Computed values

At the r²SCAN level, an O vacancy with added 2 F near the interface of HfO2/SiO2 on Si(001) (model 2) (top interface SiO2/Si(001), no. 1, 0.0 Å on the Si side) (remark: one site in one model; not checked against measurements) shows a binding energy of 2 F relative to free atoms (positive = bound), in charge state 0 before and after of 9.93 eV, an energy to remove 2 F atoms to the free-atom limit, Fermi level at the top of the Si valence band of 9.93 eV, an Eb(2 F), free-atom reference, positive if bound, EF = E_VBM + Eg/2 of Si of 9.93 eV and an E_bind (positive = bound) referenced to 2 F atoms in vacuum, EF = EC of Si of 9.93 eV.
According to HSE, defect complex V_O + 2 F near the heterointerface of an amorphous HfO2 film on amorphous SiO2 (2.0 Å into the a-HfO2 from interface 1) (remark: one site in one model; a nearby site is lower; a lower state of another sort isn't counted; not checked against measurements) has a binding energy of 2 F relative to free atoms (positive = bound), in charge state +1 before and after of 8.81 eV.
According to HISS, a complex of one oxygen vacancy and 2 fluorine atoms near the interface of GeO2 on Ge(001) (0.4 Å into the a-GeO2 from interface 1) (remark: one site in one model; not checked against measurements) has a binding energy of 2 F relative to free atoms (positive = bound), in charge state 0 before and after of 8.73 eV, an energy to remove 2 F atoms to the free-atom limit, Fermi level at the top of the Ge valence band of 8.73 eV, an Eb(2 F), free-atom reference, positive if bound, EF = E_VBM + Eg/2 of Ge of 8.73 eV and an E_bind (positive = bound) referenced to 2 F atoms in vacuum, EF = EC of Ge of 8.73 eV.
At the r²SCAN level, defect complex V_O + 2 F near the heterointerface of an amorphous SiO2 film on amorphous InGaZnO4 (6.3 Å into the a-InGaZnO4 from interface 2) (remark: one site in one model; its depth differs with its charge; not checked against measurements) shows a binding energy of 2 F relative to free atoms (positive = bound), in charge state 0 before and after of 10.13 eV.